First-principles data

Compound  Symmetry  Theory  Unscreened free-carrier plasma energy ħω_p [eV]  Smallest eigenvalue of the unscreened plasma frequency tensor [eV]  Localized surface plasmon resonance quality factor −ε1/ε2 at 633 nm  Solar-weighted absorptance of an optically thick sample [%]  Luminous transmittance of a 10 nm thick film [%]  Width of the energy range where the principal components of Re ε differ in sign [eV]
CuAu3Zn  C2/c  DFT (r2SCAN)  8.24  7.55  3.8  19  51  0.00